DFT results

gaseous triphenylbismuth (BiPh3), Bi atom (bonded to 3 C), one molecule in free space by r2SCAN ΔSCF on r2SCAN+rVV10 geometries (remark: its lab check passed, but lacked some of these elements; its calibration, in a metal, may not carry over) => Bi 4f7/2 BE (vs. E<sub>vac</sub>, one-point calibration to experiment) 163.16 eV